Computed values

PBEsol on HSE06 geometries predicts that Si on Hf's site next to W on Hf's site in monoclinic HfO2 (P21/c) (charge +1, spin 1/2, about C1 symmetry, nucleus: Hf with 7 O at 2.04 to 2.25 Å, 3.42 Å from the atom with the most spin) (remark: hardly checked against measurements for such a metal; the isotropic part lacks core polarization) has an isotropic component of the ¹⁷⁷Hf hyperfine tensor of 17.7 MHz and a ¹⁷⁷Hf anisotropic hyperfine parameter b (A∥ = a + 2b) of 0.51 MHz.
DD-PBE0 on HSE06 geometries gives a technetium-for-silicon substitution in α-quartz SiO₂ (P3₂21, no. 154) (charge 0, spin 1/2, about C2 symmetry, nucleus: O with 1 Si at 1.62 Å and 1 Tc at 1.85 Å, 1.85 Å from the atom with the most spin, mean of 2 alike) (remark: the ground state is unsure) an isotropic ¹⁷O hyperfine constant A_iso of -2.45 MHz, an A_dip(¹⁷O) (A∥ = A_iso + 2A_dip) of -9.68 MHz, a ¹⁷O quadrupole coupling constant of -4.40 MHz and a N↑ − N↓ in the atom's Voronoi cell of 0.052 electrons.